Calculated properties

## LiB13C2 (Imma), Al on C's site, in the growth that favours it most
r2SCAN with HSE06 band edges results
formation energy with Fermi level at valence band top (charge +3): 2.71 eV
formation energy with Fermi level at valence band top (charge +2): 2.14 eV
formation energy with Fermi level at valence band top (charge +1): 1.81 eV
formation energy with Fermi level at valence band top (charge 0): 3.04 eV
formation energy with Fermi level at valence band top (charge -1): 5.31 eV